First-principles data

CsLa(SeO4)2 (P21/c) was studied in HSE06, on the structure from r2SCAN, of the electrons alone, at long wavelengths, where its index of refraction calculated with HSE06 equals 1.654 and its birefringence at the HSE06 level equals 0.111.